Computed values

We ran RPBE on CeVO<sub>4</sub> [I4<sub>1</sub>/amd, #141] and found that its C<sub>33</sub> is 245 GPa, its C<sub>44</sub> is 36.4 GPa and its C<sub>66</sub> is 11.7 GPa.

When titanite-type CaSi2O5 [C2/c] is calculated with AM05, the C<sub>33</sub> is 350 GPa, the C<sub>44</sub> is 33.3 GPa and the C<sub>66</sub> is 92.6 GPa.

When chalcopyrite CuAlS<sub>2</sub> [I-42d, #122] is calculated with optB88-vdW, the C<sub>33</sub> is 114 GPa, the C<sub>44</sub> is 48.1 GPa and the C<sub>66</sub> is 47.4 GPa.

When cubic RbBH<sub>4</sub> [F-43m, #216] is calculated with DFT-r2SCAN, the C<sub>33</sub> is 35.0 GPa, the C<sub>44</sub> is 5.9 GPa and the C<sub>66</sub> is 5.9 GPa.